Computed values

Os4ReZr5 (space group P4/m, tetragonal) by r2SCAN => density 13.26 g/cm³, energy above competing phases 2 meV/atom, cohesive energy 7.36 eV/atom, states at Fermi level 0.24 per eV per atom
KAuGe (space group P213) by r2SCAN => density 6.26 g/cm³, energy above competing phases 46 meV/atom, cohesive energy 3.01 eV/atom, states at Fermi level 0.193 per eV per atom